Calculated properties

La replacing Hf in the Ti₃AlC(001)/m-HfO₂(001)/Ti₃AlC(001) MIM stack (interface 1, 2.8 Å from the electrode's outermost plane, site with 6 O neighbours, 7.5×10¹³ per cm²) was studied in PBEsol (remark: one site in one model; not checked against measurements), where its energy to form the defect with electrons exchanged at the electrode Fermi level and atoms with dhcp lanthanum and hcp hafnium equals -0.88 eV.